Computed values

Calculations on HI* dissociation into H* and I* on CH2CHCHCH2-covered Ru(0001) (CH2CHCHCH2 coverage 2.0 nm⁻²) (1.02 nm² cell) with optB88-vdW//rev-vdW-DF2 (remark: the same calculation in rev-vdW-DF2 missed its lab check on clean surfaces' barriers; any barrier to entering the layer is left out) yield a TS energy vs. gas-phase reactant of -0.51 eV.
Calculations on a bromine interstitial defect in tantalum [Im-3m] (most stable site, Br next to 6 Ta, Br taken from Br2 gas) with r2SCAN+rVV10 on rescaled r2SCAN geometries (remark: not checked against measurements) yield an E_sol (no ZPE) of 3.58 eV and a zero-point-corrected dissolution energy (zero-point term from r²SCAN) of 3.62 eV.
Calculations on an O atom (of a hydroxyl; neighbours Zn at 2.04 Å (which has 4 O), Zn at 2.05 Å (4 O), In at 2.21 Å (6 O); H at 1.005 Å; 1.01 Å from the defect) at interstitial H (charge +1; as a hydroxyl; nearest metals Zn at 2.3 Å, Zn at 2.4 Å, In at 2.7 Å, Zn at 2.9 Å and Zn at 3.2 Å) in amorphous indium-zinc oxide (1:3 In:Zn) with r2SCAN ΔSCF (remark: a learned potential made the glass; includes a lasting rearrangement of the glass; without the cell's charged background, about 0.2 eV higher per unit of positive charge) yield an O 1s core-level binding energy shift relative to the O average in the defect-free film of 1.29 eV.
With r2SCAN+rVV10, we obtain for the band of the rock of GeH3 bonded to Si (mixed with the motion of the slab's own bonds; 4 modes per cell) at the reacting site after the step Ge2H6(g) → GeH3* + GeH3* (at an adatom and the nearest rest atom (bare Si and bare Si)) on clean Si(111) 2×2 adatom reconstruction (1.5 nm² cell) (remark: the product may have lower forms) a min. harmonic freq. in the band of 446 cm⁻¹ and a highest harmonic normal-mode frequency within the band of 474 cm⁻¹.
With DD-r2SCAN, we obtain for Zn on Cu's site next to interstitial H in Cu2O [Pn-3m] (in its lowest form at each charge) (remark: the supercell may bias an open shell's anisotropy; not checked against measurements) a (dE_f/dε_∥)_min over orientations, (001) biaxial strain, tension positive, q = +1, E_F = E_VBM of -26 meV/%, a biaxial strain coefficient of the defect formation energy ((001) plane, tensile positive), highest value over all orientations, charge state +1, Fermi energy at the valence-band edge of 25 meV/%, a dE_f/dε for uniaxial stress ∥ [110] (ε > 0 in tension, q = +1, E_F = E_VBM, min. over orientations) of -11 meV/% and a formation energy change per unit tensile strain under [110] uniaxial stress, highest value over orientations, q = +1, E_F at the valence band maximum of 16 meV/%.
With r2SCAN, we obtain for a Zn atom (with a share of the trapped electrons; neighbours O at 1.89, 1.97 and 2.18 Å; nearest metal Zn at 2.40 Å; 2.2 Å from the defect) at an O vacancy holding one H (charge -1; as H on metal; the missing O was bonded to 1 Ga and 3 Zn; nearest metals Zn at 1.6 Å, Zn at 2.2 Å, Zn at 2.2 Å, Ga at 2.3 Å and Zn at 3.3 Å) in amorphous gallium-zinc oxide (1:5 Ga:Zn) (remark: not checked against measurements; a learned potential made the glass; it may ionize in a larger cell; metals trap two of the electrons, and in HSE06 such forms are almost never as stable as charge +1; without the cell's charged background, about 0.2 eV higher per unit of positive charge; with the core hole its sign may differ) a Zn 1s XPS binding energy shift (initial-state approximation) referenced to the mean of all Zn sites in the defect-free film of 0.29 eV and a ΔE_B(Zn 1s, initial state) with respect to the same site in the defect-free cell of 0.89 eV.
Calculations on a B atom (in B2H6; bonded to 4 H) of reacted B2H6 (rearranged) on wurtzite ZnO(10-10) face after fluorination to 11.9 F atoms per nm² (coverage 0.75 per nm²) with r2SCAN on r2SCAN+rVV10 geometries (remark: the surface is metastable, as it has a lower form; other products may be lower) yield an atoms-in-molecules (AIM) charge on B in the ground state of 1.78 e, a B Bader charge (core-hole state, incl. hole charge) of 0.03 e and an increase in the adsorbate's Bader electron population with the core hole (an overestimate of the charge transfer) of 0.27.
Calculations on a C atom (bonded to 3 H and Al; one of 2 alike) of intact adsorbed AlMe2Cl on non-crystalline Si3N4 with 4.3 F and 4.3 NH terminations per nm² (coverage 0.86 per nm²) with PBEsol ΔSCF on r2SCAN+rVV10 geometries (remark: not checked against measurements; one small patch, and a learned potential made the glass; the surface is metastable, as it has a lower form) yield a C 1s CLS (reference: C bonded to 3 H and Al in AlMe2Cl gas) of -2.20 eV.